Simulation summary

| crystal | space group | system | method | result |
|---|---|---|---|---|
| Nb2AsP | Imm2, no. 44 | -1.5% uniaxial deformation along [010] | optB88-vdW | strain energy 2.459 meV atom⁻¹; uniaxial stress (tension positive) -2.873 GPa |
| YMn2Ge2C | P4/mmm | spins alternating (110) planes | RPBE | net spin moment 0.00 μB per atom |